Calculated properties

Within r²SCAN, BaMgSiO4 (space group P63) is found to have a shear modulus of 36 GPa and a Young's modulus of 93 GPa.

the lutetium copper selenide LuCuSe2 (space group No. 156) was studied in r²SCAN, where its net moment equals 0.00 μB per atom.

Cu14MgO16 (space group P-1) was studied in r2SCAN+U+rVV10 (remark: the magnetic order is undecided), where its magnetisation equals 0.04 T, its size of the spin polarisation at Fermi level equals 5 % and its lead of parallel spins over the best other order equals -39 meV per magnetic atom.

Within r²SCAN, the (100) surface plane of barium strontium germanide Ba3SrGe2 (space group No. 11) (remark: on (100), N next to Ba and Sr, H to Ge) is found to have an energy of NH3's fragments side by side in r2SCAN of -1.17 eV.

Ti3Fe9Al4 (space group P4/mmm) was studied in r²SCAN, where its largest atomic moment equals 2.58 μB, its magnetisation equals 0.93 T and its size of the spin polarisation at Fermi level equals 28 %.

the sodium tantalum boride NaTaB3 (space group No. 166) was studied in r²SCAN, where its energy of formation equals -0.45 eV per atom.

Within HSE06, Li13ScHf5N12 (space group P31m) is found to have a theoretical band gap with spin-orbit coupling of 2.46 eV.

Within r²SCAN, the nickel thorium sulfide NiTh2S4 (space group No. 4) is found to have a net moment of 0.00 μB per atom.

Within r2SCAN+rVV10, CsLa3SnTe3 (space group Pm-3m) is found to have a net moment of 0.00 μB per atom.

a (0001)-oriented intermetallic MoGaAl surface (space group No. 153) was studied in r²SCAN, where its adsorption energy of whole H2 in r2SCAN equals -0.47 eV.

Within r2SCAN+U, B2HfMnO6 (space group No. 148) is found to have a net moment of 0.00 μB per atom.

Within HSE06, Sr2CaONF (space group Imm2) is found to have a theoretical least direct gap of 2.64 eV and a theoretical band gap with spin-orbit coupling of 2.61 eV.